Computed values

Crystal & Symmetry & Case & Theory & Result & experiment \\
\hline
NaYS2 & R-3m & (0001) surface & r2SCAN+rVV10 & γ_surf 0.68 J/m2 & - \\
HfSiO4 & I41/amd & - & r2SCAN+rVV10 & computed bandgap 6.02 eV & HfSiO4 (amorphous): band gap 6.0 eV \\
hafnium zirconium carbide (HfZr₄C₄) & P1̄ & - & r2SCAN, Reuss's bound at 300 K & bulk modulus in the Reuss approximation at T = 300 K from the r2SCAN meta-GGA 183.2 GPa & - \\
Hf3Ru2 & I4/mmm & spin-orbit: if heavy & Ziman's formula (on r2SCAN's electron-phonon coupling, with PBEsol's spin-orbit correction) & temperature coefficient of resistivity (TCR) due to electron-phonon scattering at 300 K 0.354 % per K & - \\